DFT results

| Formula | System | Theory | Remark | Result |
|---|---|---|---|---|
| monolayer WS2 | etch step F2(g) → 2 F (together on 1 S) (F2 breaking its F-F bond), cell area 1.39 nm² | r²SCAN+rVV10 | charges from the smooth valence density | q_Bader summed over the atoms from the gas (adsorbed product state) -1.21 e |
| amorphous SiO2 surface with 1.4 free OH/nm² | etch step (*O)3Si(OH) + H2O(g) → (*O)2Si(OH)2 + *OH (H2O breaking the Si-O back bond), reaction site: Si, initial bonds to O: 1.62, 1.63, 1.65 and 1.66 Å, bond broken: 1.66 Å, cell area: 1.45 nm² | r²SCAN+rVV10 | one patch of a glass that a learned potential made; one site of one small amorphous model; the surface is metastable, as it has a lower form; charges from the smooth valence density | q_Bader summed over the atoms from the gas (adsorbed product state) -0.12 e |
| bare Cu2O(111) | etch step Br2(g) → 2 Br (each on 1 Cu), with the surface's Cu-Cu formed, and Cu-Cu and Cu-Cu parted (Br2 breaking its Br-Br bond), 1.24 nm² cell | r²SCAN+rVV10 | the surface is metastable, as it has a lower form; charges from the smooth valence density | q_Bader summed over the atoms from the gas (adsorbed product state) -0.93 e |
| β-Si3N4(0001) with 6.0 F and 6.0 NH per nm² | etch step (*N)2SiF2 + CF4(g) → (*N)SiF3 + *N(CF3) (CF4 breaking the Si-N back bond; once the site has reacted with 1 HF; the site also has a dative bond to *NH2), 1.50 nm² cell | r²SCAN+rVV10 | charges from the smooth valence density | net Bader charge on the atoms originating from the gas at the transition state -0.30 e; q_Bader summed over the atoms from the gas (adsorbed product state) -0.59 e |